Simulation summary

Mn2As7P (P1) by SevenNet-l3i5 (machine-learned potential) -> volume 18.7 Å³/atom